crystal & system & theory & remark & adsorbate–surface Cl–In bond length [angstrom] & height above the topmost non-hydrogen atom of the adsorbate-free surface [angstrom] \\
\hline
pristine InP (110) facet & Cl atom (bonded to In of the surface) of reacted SiH2Cl2 (split into ClH2Si (on P) and Cl (on In)), coverage 0.68 × 10¹⁴ cm⁻² & r²SCAN+rVV10 & other products may be lower & 2.38 & 1.7 \\